Simulation summary

r2SCAN+U gives Hg2NiPoO6 (R-3) a number of electrons in occupied 5d states per Hg atom of 9.9, a mercury 5d band centre (filled states only, Fermi level at zero) of -4.97 eV, a number of electrons in occupied 3d states per Ni atom of 8.1, a nickel 3d band centre (filled states only, Fermi level at zero) of -2.72 eV, a number of electrons in occupied 6p states per Po atom of 1.4 and a polonium 6p band centre (filled states only, Fermi level at zero) of -5.15 eV. r2SCAN shifted to the HSE06 gap gives Rb2In2SnO6 (C2/m) a photon energy at which the direct absorption coefficient reaches 1 μm⁻¹ of 4.32 eV, a computed offset of the absorption onset above the band gap of 0.53 eV, a photon energy at which the direct absorption coefficient reaches 10 μm⁻¹ of 4.89 eV, an α_dir(589 nm) of 0.00 per μm and a photovoltaic efficiency limit of a 0.5 μm film from direct optical transitions of 0.0 %.